Relaxed structures from a DFT study of Mn at the coincidence interface of Ru(0001) with N-terminated WC-type TaN(0001)

They can include metastable forms and reference structures, such as a clean host or a free molecule. Learned potentials proposed many of the starting structures, and made any amorphous part.

A periodic cell (MnN52Ru95Ta39, net moment 3.4 μB), relaxed in r2SCAN with the first 42 atoms held:
187
Lattice="10.8172 0 0 -5.4086 9.368 0 -5.4086 3.1227 22.3276" pbc="T T T"
Ta 5.382 3.135 19.034
Ta -2.513 3.827 19.01
Ta 0.411 4.533 19.034
Ta 3.305 5.283 19.022
Ta -4.585 6.02 19.01
Ta -1.65 6.718 19.01
Ta 1.244 7.453 19.029
Ta -6.669 8.159 19.029
Ta -3.723 8.896 19.034
Ta -0.824 9.621 19.022
Ta -8.732 10.321 19.029
Ta -5.82 11.028 19.022
Ta -2.916 11.767 19.061
N -2.916 5.522 20.111
N -0.888 3.342 20.158
N -5.817 4.856 20.158
N -0.02 6.228 20.165
N -4.975 7.676 20.165
N -2.042 8.367 20.158
N -9.161 12.029 20.165
N 2.049 4.13 20.273
N 2.893 6.957 20.268
N 0.831 9.142 20.268
N -7.063 9.834 20.268
N -4.194 10.517 20.273
N -1.194 11.285 20.273
Ru 2.553 5.537 21.945
Ru -0.228 10.146 21.945
Ru -5.663 10.25 21.945
Ru 3.923 3.107 22.012
Ru 1.165 3.283 22.012
Ru -6.988 7.843 22.005
Ru 1.131 7.888 22.005
Ru -8.298 10.202 22.005
Ru -3.017 10.175 22.012
Ru -4.207 3.129 22.051
Ru -1.509 3.239 22.06
Ru -5.596 5.445 22.06
Ru -2.916 5.522 22.095
Ru -0.198 5.599 22.051
Ru -4.342 7.836 22.051
Ru -1.642 7.881 22.06
Ru -2.905 5.522 1.739
Ru -0.209 0.828 1.789
Ru 2.496 0.836 1.809
Ru 5.218 0.834 1.789
Ru 7.925 0.83 1.754
Ru -1.548 3.178 1.756
Ru 1.152 3.183 1.802
Ru 3.858 3.171 1.801
Ru 6.581 3.166 1.761
Ru -0.205 5.544 1.762
Ru 2.501 5.531 1.791
Ru 5.209 5.515 1.755
Ru -4.276 7.846 1.76
Ru -1.556 7.864 1.754
Ru 1.149 7.876 1.754
Ru 3.844 7.852 1.753
Ru -0.179 2.388 3.92
Ru 2.517 2.389 3.932
Ru 5.216 2.393 3.92
Ru 7.934 2.388 3.885
Ru -1.537 4.735 3.871
Ru 1.163 4.733 3.906
Ru 3.863 4.729 3.903
Ru 6.571 4.731 3.87
Ru -2.897 7.083 3.883
Ru -0.191 7.087 3.886
Ru 2.508 7.079 3.905
Ru 5.21 7.071 3.886
Ru -4.243 9.417 3.913
Ru -1.545 9.428 3.91
Ru 1.169 9.425 3.907
Ru 3.871 9.412 3.908
Ru -1.524 3.172 6.045
Ru 6.593 3.169 6.044
Ru -2.882 5.516 6.024
Ru -0.178 5.518 6.042
Ru 5.236 5.512 6.039
Ru -4.237 7.849 6.048
Ru -1.525 7.854 6.048
Ru 1.18 7.859 6.044
Ru 3.878 7.853 6.046
Ru 1.173 3.176 6.069
Ru 3.883 3.171 6.069
Ru 2.525 5.521 6.058
Ru -5.586 10.193 6.067
Ru -2.882 10.192 6.102
Ru -0.166 10.193 6.059
Ru 2.533 10.193 6.052
Ru -1.52 4.732 8.138
Ru 6.597 4.728 8.136
Ru -2.872 7.075 8.146
Ru -0.153 2.374 8.194
Ru 2.548 2.372 8.208
Ru 5.247 2.376 8.187
Ru 7.955 2.381 8.151
Ru 1.197 4.737 8.198
Ru 3.885 4.742 8.179
Ru -0.148 7.07 8.158
Ru 2.537 7.073 8.201
Ru 5.235 7.072 8.166
Ru -4.22 9.422 8.219
Ru -1.522 9.424 8.209
Ru 1.195 9.408 8.197
Ru 3.894 9.407 8.198
Ru 3.973 3.107 10.248
Ru 6.682 3.118 10.207
Ru -1.438 3.229 10.217
Ru 5.253 5.412 10.218
Ru -2.883 5.511 10.184
Ru -0.176 5.587 10.216
Ru -4.298 7.778 10.243
Ru -1.587 7.837 10.227
Ru 1.236 3.234 10.26
Ru 2.57 5.466 10.338
Ru 3.91 7.8 10.288
Ru 1.139 7.874 10.293
Ru -0.128 10.185 10.309
Ru 2.608 10.224 10.27
Ru -5.578 10.267 10.344
Mn -2.876 10.17 10.494
N 4.112 1.931 11.998
N 2.018 4.116 12.024
N 2.873 6.957 11.964
N 0.786 9.136 11.993
N -7.098 9.859 12.005
N -4.225 10.552 12.012
N 6.996 2.687 12.124
N -0.913 3.36 12.134
N 4.98 4.852 12.118
N -0.039 6.205 12.11
N -4.994 7.702 12.108
N -2.11 8.412 12.08
N -2.937 5.535 12.158
Ta 2.455 2.415 13.235
Ta 3.283 5.294 13.247
Ta 1.219 7.457 13.237
Ta -6.7 8.171 13.239
Ta -0.858 9.622 13.243
Ta 2.046 10.326 13.235
Ta 5.34 3.131 13.258
Ta -2.544 3.841 13.26
Ta 0.385 4.549 13.267
Ta -4.61 6.028 13.263
Ta -1.677 6.742 13.255
Ta -3.771 8.904 13.266
Ta -5.852 11.038 13.256
N -3.779 2.642 14.739
N -0.859 3.349 14.749
N 2.05 4.082 14.73
N 4.953 4.813 14.74
N -0.018 6.25 14.737
N 2.882 6.97 14.709
N -5.02 7.695 14.739
N -2.09 8.421 14.736
N 0.812 9.136 14.712
N -7.099 9.843 14.715
N -4.182 10.573 14.731
N -1.283 11.299 14.725
N -2.933 5.53 14.751
Ta 2.476 2.404 16.145
Ta 5.381 3.126 16.141
Ta -2.518 3.841 16.138
Ta 0.396 4.56 16.144
Ta 3.303 5.286 16.138
Ta -4.599 6.01 16.138
Ta -1.678 6.731 16.136
Ta 1.229 7.45 16.134
Ta -6.678 8.168 16.136
Ta -3.759 8.893 16.142
Ta -0.848 9.615 16.135
Ta 2.06 10.33 16.134
Ta -5.842 11.046 16.141
N -3.762 2.637 17.538
N -0.843 3.345 17.536
N 4.961 4.811 17.535
N -2.926 5.526 17.52
N -0.008 6.247 17.538
N -5.009 7.691 17.538
N -2.079 8.419 17.534
N 2.061 4.074 17.56
N 2.889 6.967 17.555
N 0.825 9.136 17.554
N -7.083 9.839 17.556
N -4.162 10.567 17.561
N -1.267 11.299 17.559

A periodic cell (MnN52Ru95Ta39, net moment 3.5 μB), relaxed in r2SCAN with the first 42 atoms held:
187
Lattice="10.8172 0 0 -5.4086 9.368 0 -5.4086 3.1227 22.3276" pbc="T T T"
Ta 5.382 3.135 19.034
Ta -2.513 3.827 19.01
Ta 0.411 4.533 19.034
Ta 3.305 5.283 19.022
Ta -4.585 6.02 19.01
Ta -1.65 6.718 19.01
Ta 1.244 7.453 19.029
Ta -6.669 8.159 19.029
Ta -3.723 8.896 19.034
Ta -0.824 9.621 19.022
Ta -8.732 10.321 19.029
Ta -5.82 11.028 19.022
Ta -2.916 11.767 19.061
N -2.916 5.522 20.111
N -0.888 3.342 20.158
N -5.817 4.856 20.158
N -0.02 6.228 20.165
N -4.975 7.676 20.165
N -2.042 8.367 20.158
N -9.161 12.029 20.165
N 2.049 4.13 20.273
N 2.893 6.957 20.268
N 0.831 9.142 20.268
N -7.063 9.834 20.268
N -4.194 10.517 20.273
N -1.194 11.285 20.273
Ru 2.553 5.537 21.945
Ru -0.228 10.146 21.945
Ru -5.663 10.25 21.945
Ru 3.923 3.107 22.012
Ru 1.165 3.283 22.012
Ru -6.988 7.843 22.005
Ru 1.131 7.888 22.005
Ru -8.298 10.202 22.005
Ru -3.017 10.175 22.012
Ru -4.207 3.129 22.051
Ru -1.509 3.239 22.06
Ru -5.596 5.445 22.06
Ru -2.916 5.522 22.095
Ru -0.198 5.599 22.051
Ru -4.342 7.836 22.051
Ru -1.642 7.881 22.06
Ru -2.923 5.525 1.736
Ru -0.229 0.834 1.79
Ru 2.478 0.842 1.802
Ru 5.2 0.838 1.789
Ru 7.906 0.835 1.764
Ru -1.567 3.183 1.753
Ru 1.136 3.188 1.803
Ru 3.842 3.177 1.803
Ru 6.564 3.172 1.761
Ru -0.221 5.549 1.761
Ru 2.482 5.537 1.792
Ru 5.188 5.521 1.754
Ru -4.296 7.851 1.758
Ru -1.575 7.868 1.752
Ru 1.132 7.882 1.752
Ru 3.825 7.858 1.752
Ru -0.223 2.403 3.913
Ru 2.474 2.406 3.932
Ru 5.181 2.405 3.917
Ru 7.894 2.4 3.889
Ru -1.576 4.748 3.869
Ru 1.123 4.746 3.909
Ru 3.821 4.74 3.909
Ru 6.53 4.742 3.867
Ru -2.937 7.092 3.866
Ru -0.228 7.098 3.885
Ru 2.468 7.093 3.919
Ru 5.171 7.082 3.883
Ru -4.285 9.431 3.904
Ru -1.584 9.438 3.903
Ru 1.128 9.437 3.911
Ru 3.83 9.425 3.913
Ru -1.591 3.19 6.042
Ru 6.525 3.189 6.043
Ru -2.943 5.533 6.018
Ru -0.241 5.539 6.042
Ru 5.169 5.532 6.041
Ru -4.304 7.867 6.038
Ru -1.596 7.873 6.035
Ru 3.811 7.873 6.049
Ru 5.169 0.847 6.053
Ru 1.106 3.196 6.074
Ru 3.824 3.186 6.073
Ru 2.463 5.542 6.071
Ru 1.114 7.877 6.053
Ru -5.656 10.213 6.06
Ru -2.952 10.21 6.065
Ru 2.466 10.213 6.067
Ru -1.603 4.757 8.138
Ru 6.515 4.755 8.137
Ru -2.958 7.093 8.134
Ru -0.263 2.399 8.2
Ru 2.45 2.408 8.195
Ru 5.179 2.392 8.208
Ru 7.858 2.401 8.168
Ru 1.112 4.766 8.192
Ru 3.803 4.755 8.189
Ru -0.244 7.099 8.158
Ru 2.454 7.109 8.214
Ru 5.149 7.096 8.16
Ru -4.321 9.438 8.191
Ru -1.598 9.439 8.178
Ru 1.112 9.433 8.187
Ru 3.796 9.447 8.2
Ru 3.825 3.124 10.22
Ru -1.515 3.291 10.248
Ru 1.139 3.262 10.23
Ru 5.177 5.439 10.215
Ru -2.946 5.534 10.182
Ru -0.249 5.616 10.213
Ru -4.374 7.828 10.217
Ru -1.69 7.912 10.212
Ru -3.054 10.223 10.234
Ru 6.546 3.171 10.256
Ru 2.495 5.497 10.335
Ru 3.821 7.809 10.306
Ru 1.041 7.88 10.292
Ru -5.644 10.261 10.338
Ru -0.365 10.21 10.356
Mn 2.454 10.213 10.418
N 4.22 1.906 12.019
N 2.079 4.1 12.015
N 2.94 6.943 11.996
N 0.875 9.154 11.954
N -7.032 9.837 11.988
N -4.136 10.526 12.03
N 7.092 2.589 12.08
N -0.846 3.353 12.119
N 5.031 4.847 12.122
N 0.009 6.191 12.108
N -4.923 7.688 12.121
N -2.024 8.359 12.129
N -2.89 5.516 12.157
Ta 2.523 2.395 13.224
Ta 5.423 3.122 13.246
Ta 3.334 5.275 13.249
Ta 1.271 7.446 13.236
Ta -6.64 8.159 13.242
Ta -0.792 9.606 13.25
Ta -2.495 3.812 13.253
Ta 0.442 4.532 13.264
Ta -4.556 6.007 13.267
Ta -1.623 6.711 13.263
Ta -3.704 8.894 13.263
Ta 2.113 10.304 13.267
Ta -5.8 11.024 13.255
N -3.734 2.63 14.737
N -0.817 3.336 14.741
N 2.093 4.067 14.727
N 4.995 4.802 14.743
N 0.021 6.235 14.738
N 2.92 6.958 14.712
N -4.98 7.686 14.743
N -2.05 8.408 14.746
N 0.85 9.119 14.716
N -7.05 9.832 14.72
N -4.135 10.562 14.729
N -1.234 11.29 14.72
N -2.899 5.513 14.755
Ta 2.507 2.395 16.142
Ta 5.413 3.118 16.139
Ta -2.487 3.831 16.137
Ta 0.427 4.549 16.142
Ta 3.332 5.277 16.137
Ta -4.571 6.001 16.139
Ta -1.649 6.719 16.138
Ta 1.259 7.439 16.136
Ta -6.648 8.159 16.138
Ta -3.728 8.885 16.144
Ta -0.819 9.607 16.138
Ta 2.091 10.32 16.14
Ta -5.811 11.037 16.14
N -3.743 2.632 17.538
N -0.824 3.339 17.536
N 4.98 4.804 17.535
N -2.907 5.518 17.521
N 0.011 6.24 17.539
N -4.991 7.686 17.54
N -2.06 8.413 17.536
N 2.079 4.068 17.559
N 2.906 6.961 17.556
N 0.842 9.129 17.556
N -7.064 9.834 17.557
N -4.144 10.563 17.561
N -1.248 11.295 17.559

A periodic cell (MnN52Ru95Ta39, net moment 3 μB), relaxed in r2SCAN with the first 42 atoms held:
187
Lattice="10.8172 0 0 -5.4086 9.368 0 -5.4086 3.1227 22.3276" pbc="T T T"
Ta 5.382 3.135 19.034
Ta -2.513 3.827 19.01
Ta 0.411 4.533 19.034
Ta 3.305 5.283 19.022
Ta -4.585 6.02 19.01
Ta -1.65 6.718 19.01
Ta 1.244 7.453 19.029
Ta -6.669 8.159 19.029
Ta -3.723 8.896 19.034
Ta -0.824 9.621 19.022
Ta -8.732 10.321 19.029
Ta -5.82 11.028 19.022
Ta -2.916 11.767 19.061
N -2.916 5.522 20.111
N -0.888 3.342 20.158
N -5.817 4.856 20.158
N -0.02 6.228 20.165
N -4.975 7.676 20.165
N -2.042 8.367 20.158
N -9.161 12.029 20.165
N 2.049 4.13 20.273
N 2.893 6.957 20.268
N 0.831 9.142 20.268
N -7.063 9.834 20.268
N -4.194 10.517 20.273
N -1.194 11.285 20.273
Ru 2.553 5.537 21.945
Ru -0.228 10.146 21.945
Ru -5.663 10.25 21.945
Ru 3.923 3.107 22.012
Ru 1.165 3.283 22.012
Ru -6.988 7.843 22.005
Ru 1.131 7.888 22.005
Ru -8.298 10.202 22.005
Ru -3.017 10.175 22.012
Ru -4.207 3.129 22.051
Ru -1.509 3.239 22.06
Ru -5.596 5.445 22.06
Ru -2.916 5.522 22.095
Ru -0.198 5.599 22.051
Ru -4.342 7.836 22.051
Ru -1.642 7.881 22.06
Ru -2.916 5.522 1.737
Ru -0.22 0.831 1.797
Ru 2.486 0.838 1.801
Ru 5.209 0.835 1.791
Ru 7.916 0.833 1.753
Ru -1.56 3.181 1.753
Ru 1.145 3.186 1.8
Ru 3.849 3.173 1.802
Ru 6.574 3.168 1.762
Ru -0.214 5.547 1.76
Ru 2.492 5.533 1.79
Ru 5.198 5.518 1.755
Ru -4.288 7.848 1.758
Ru -1.566 7.866 1.753
Ru 1.139 7.878 1.753
Ru 3.835 7.854 1.751
Ru -0.202 2.396 3.904
Ru 2.494 2.397 3.937
Ru 5.198 2.398 3.908
Ru 7.916 2.391 3.897
Ru -1.559 4.742 3.867
Ru 1.142 4.74 3.906
Ru 3.839 4.733 3.906
Ru 6.552 4.735 3.87
Ru -2.919 7.084 3.867
Ru -0.209 7.093 3.883
Ru 2.486 7.084 3.906
Ru 5.19 7.077 3.893
Ru -4.268 9.423 3.908
Ru -1.564 9.433 3.903
Ru 1.147 9.43 3.906
Ru 3.851 9.415 3.913
Ru -1.562 3.179 6.04
Ru 6.561 3.175 6.048
Ru -2.917 5.519 6.02
Ru -0.214 5.529 6.041
Ru 5.2 5.519 6.043
Ru -4.272 7.857 6.045
Ru -1.565 7.862 6.037
Ru 1.144 7.867 6.047
Ru 3.84 7.861 6.049
Ru 2.495 10.2 6.05
Ru 1.145 3.186 6.06
Ru 3.85 3.174 6.072
Ru 2.492 5.53 6.06
Ru -5.623 10.2 6.079
Ru -2.915 10.203 6.064
Ru -0.201 10.203 6.062
Ru -1.565 4.744 8.137
Ru 6.552 4.734 8.142
Ru -2.916 7.075 8.136
Ru -0.208 2.394 8.173
Ru 2.478 2.39 8.213
Ru 5.205 2.385 8.193
Ru 7.917 2.379 8.177
Ru 3.838 4.741 8.181
Ru 1.144 4.752 8.19
Ru -0.206 7.091 8.161
Ru 2.488 7.087 8.2
Ru 5.188 7.08 8.158
Ru -4.287 9.425 8.188
Ru -1.555 9.426 8.184
Ru 1.144 9.426 8.204
Ru 3.86 9.42 8.214
Ru 3.879 3.103 10.227
Ru 6.63 3.136 10.226
Ru -1.491 3.242 10.224
Ru 5.202 5.421 10.223
Ru -2.916 5.518 10.182
Ru -0.22 5.607 10.218
Ru -4.344 7.795 10.216
Ru -1.659 7.898 10.218
Ru 1.204 3.29 10.261
Ru 2.513 5.489 10.302
Ru 3.849 7.765 10.291
Ru 1.087 7.879 10.29
Ru -2.998 10.207 10.261
Ru -0.28 10.203 10.331
Ru 2.535 10.238 10.313
Mn -5.635 10.206 10.461
N 4.191 1.924 12.019
N 2.051 4.095 12.03
N 2.91 6.95 11.991
N 0.823 9.132 11.977
N -7.078 9.863 12
N -4.206 10.574 12
N 7.032 2.665 12.115
N -0.875 3.331 12.12
N 5.002 4.854 12.125
N -0.016 6.194 12.114
N -4.961 7.712 12.108
N -2.054 8.371 12.117
N -2.917 5.521 12.159
Ta 2.492 2.396 13.228
Ta 1.248 7.449 13.236
Ta -6.674 8.168 13.24
Ta -3.732 8.912 13.25
Ta -0.825 9.615 13.249
Ta 2.079 10.319 13.244
Ta 5.381 3.132 13.261
Ta -2.514 3.827 13.261
Ta 0.412 4.536 13.262
Ta 3.308 5.286 13.255
Ta -4.585 6.028 13.259
Ta -1.652 6.718 13.262
Ta -5.834 11.034 13.275
N -3.755 2.637 14.74
N -0.838 3.346 14.748
N 2.072 4.072 14.729
N 4.972 4.813 14.745
N 0.001 6.241 14.74
N 2.901 6.966 14.713
N -4.998 7.694 14.737
N -2.07 8.415 14.741
N 0.831 9.128 14.712
N -7.081 9.837 14.722
N -4.153 10.566 14.729
N -1.256 11.294 14.728
N -2.918 5.524 14.754
Ta 2.493 2.399 16.144
Ta 5.398 3.124 16.142
Ta -2.503 3.837 16.139
Ta 0.412 4.555 16.143
Ta 3.317 5.282 16.139
Ta -4.585 6.008 16.137
Ta -1.664 6.725 16.137
Ta 1.244 7.445 16.135
Ta -6.663 8.164 16.136
Ta -3.743 8.889 16.14
Ta -0.834 9.611 16.137
Ta 2.075 10.325 16.138
Ta -5.826 11.041 16.143
N -3.752 2.635 17.539
N -0.833 3.342 17.537
N 4.971 4.809 17.535
N -2.917 5.523 17.521
N 0.001 6.243 17.538
N -4.999 7.689 17.538
N -2.07 8.417 17.535
N 2.07 4.071 17.561
N 2.898 6.964 17.556
N 0.834 9.133 17.556
N -7.073 9.836 17.557
N -4.153 10.565 17.561
N -1.258 11.297 17.56

A periodic cell (MnN52Ru95Ta39, net moment 2.8 μB), relaxed in r2SCAN with the first 42 atoms held:
187
Lattice="10.8172 0 0 -5.4086 9.368 0 -5.4086 3.1227 22.3276" pbc="T T T"
Ta 5.382 3.135 19.034
Ta -2.513 3.827 19.01
Ta 0.411 4.533 19.034
Ta 3.305 5.283 19.022
Ta -4.585 6.02 19.01
Ta -1.65 6.718 19.01
Ta 1.244 7.453 19.029
Ta -6.669 8.159 19.029
Ta -3.723 8.896 19.034
Ta -0.824 9.621 19.022
Ta -8.732 10.321 19.029
Ta -5.82 11.028 19.022
Ta -2.916 11.767 19.061
N -2.916 5.522 20.111
N -0.888 3.342 20.158
N -5.817 4.856 20.158
N -0.02 6.228 20.165
N -4.975 7.676 20.165
N -2.042 8.367 20.158
N -9.161 12.029 20.165
N 2.049 4.13 20.273
N 2.893 6.957 20.268
N 0.831 9.142 20.268
N -7.063 9.834 20.268
N -4.194 10.517 20.273
N -1.194 11.285 20.273
Ru 2.553 5.537 21.945
Ru -0.228 10.146 21.945
Ru -5.663 10.25 21.945
Ru 3.923 3.107 22.012
Ru 1.165 3.283 22.012
Ru -6.988 7.843 22.005
Ru 1.131 7.888 22.005
Ru -8.298 10.202 22.005
Ru -3.017 10.175 22.012
Ru -4.207 3.129 22.051
Ru -1.509 3.239 22.06
Ru -5.596 5.445 22.06
Ru -2.916 5.522 22.095
Ru -0.198 5.599 22.051
Ru -4.342 7.836 22.051
Ru -1.642 7.881 22.06
Ru -2.917 5.523 1.736
Ru -0.223 0.833 1.789
Ru 2.483 0.84 1.801
Ru 5.207 0.836 1.789
Ru 7.911 0.835 1.752
Ru -1.564 3.186 1.753
Ru 1.141 3.189 1.802
Ru 3.845 3.177 1.8
Ru 6.568 3.172 1.769
Ru -0.218 5.549 1.762
Ru 2.489 5.535 1.792
Ru 5.194 5.52 1.753
Ru -4.291 7.851 1.759
Ru -1.569 7.868 1.754
Ru 1.137 7.882 1.755
Ru 3.831 7.857 1.754
Ru -0.21 2.401 3.902
Ru 2.485 2.404 3.929
Ru 5.19 2.406 3.909
Ru 7.905 2.4 3.891
Ru -1.567 4.746 3.878
Ru 1.134 4.746 3.907
Ru 3.833 4.739 3.916
Ru 6.543 4.74 3.872
Ru -2.926 7.091 3.869
Ru -0.218 7.099 3.889
Ru 2.479 7.09 3.912
Ru 5.18 7.083 3.886
Ru -4.274 9.43 3.906
Ru -1.572 9.437 3.903
Ru 1.139 9.438 3.92
Ru 3.842 9.422 3.906
Ru -1.572 3.192 6.036
Ru -2.925 5.531 6.02
Ru -0.226 5.537 6.045
Ru 5.185 5.532 6.039
Ru -4.285 7.866 6.041
Ru -1.576 7.872 6.04
Ru 2.483 10.211 6.049
Ru 1.126 3.197 6.066
Ru 3.839 3.189 6.063
Ru 6.545 3.187 6.064
Ru 2.483 5.538 6.068
Ru 1.131 7.88 6.056
Ru 3.827 7.875 6.051
Ru -5.64 10.21 6.06
Ru -2.933 10.209 6.068
Ru -0.215 10.21 6.058
Ru 6.54 4.742 8.149
Ru -1.582 4.753 8.145
Ru -2.932 7.091 8.136
Ru -0.226 2.402 8.184
Ru 2.473 2.407 8.193
Ru 5.193 2.397 8.188
Ru 7.887 2.401 8.168
Ru 1.134 4.767 8.19
Ru 3.833 4.752 8.197
Ru -0.22 7.099 8.161
Ru 2.478 7.094 8.201
Ru 5.173 7.099 8.156
Ru -4.3 9.433 8.192
Ru -1.57 9.44 8.182
Ru 1.13 9.449 8.209
Ru 3.82 9.435 8.21
Ru 3.84 3.119 10.23
Ru -1.472 3.256 10.231
Ru 1.165 3.262 10.217
Ru 5.203 5.449 10.236
Ru -2.919 5.546 10.189
Ru -0.229 5.618 10.223
Ru -4.352 7.819 10.216
Ru -1.667 7.915 10.216
Ru -3.018 10.22 10.23
Mn 6.624 3.154 10.322
Ru 2.52 5.481 10.348
Ru 3.835 7.81 10.282
Ru 1.069 7.903 10.28
Ru -5.626 10.263 10.337
Ru 2.503 10.253 10.317
Ru -0.301 10.194 10.354
N 4.218 1.918 12.013
N 2.059 4.105 12.017
N 2.914 6.942 11.984
N 0.834 9.134 11.976
N -7.051 9.85 11.983
N -4.16 10.528 12.021
N 7.052 2.645 12.098
N -0.875 3.349 12.128
N 5.023 4.82 12.118
N -0.005 6.186 12.118
N -4.937 7.696 12.115
N -2.041 8.354 12.129
N -2.907 5.513 12.159
Ta 2.51 2.396 13.217
Ta 3.322 5.278 13.25
Ta 1.258 7.444 13.234
Ta -6.66 8.16 13.234
Ta 2.089 10.312 13.243
Ta 5.398 3.119 13.274
Ta -2.51 3.817 13.262
Ta 0.426 4.531 13.267
Ta -4.58 6.014 13.258
Ta -1.64 6.709 13.264
Ta -3.721 8.896 13.263
Ta -0.816 9.612 13.25
Ta -5.812 11.028 13.251
N -3.746 2.629 14.739
N -0.829 3.337 14.746
N 2.082 4.068 14.727
N 4.98 4.807 14.745
N 0.011 6.236 14.74
N 2.909 6.961 14.71
N -4.993 7.688 14.739
N -2.062 8.409 14.746
N 0.841 9.125 14.712
N -7.068 9.834 14.711
N -4.147 10.563 14.727
N -1.25 11.289 14.728
N -2.911 5.517 14.755
Ta 2.498 2.396 16.142
Ta 5.403 3.119 16.144
Ta -2.496 3.832 16.139
Ta 0.419 4.551 16.143
Ta 3.324 5.279 16.138
Ta -4.58 6.003 16.137
Ta -1.658 6.721 16.139
Ta 1.25 7.441 16.134
Ta -6.657 8.161 16.134
Ta -3.738 8.886 16.142
Ta -0.828 9.607 16.139
Ta 2.082 10.321 16.137
Ta -5.82 11.038 16.139
N -3.748 2.632 17.539
N -0.83 3.339 17.536
N 4.974 4.807 17.536
N -2.913 5.52 17.521
N 0.006 6.241 17.539
N -4.997 7.687 17.538
N -2.066 8.414 17.536
N 2.074 4.069 17.56
N 2.902 6.962 17.555
N 0.837 9.13 17.555
N -7.069 9.834 17.556
N -4.149 10.564 17.56
N -1.254 11.294 17.56
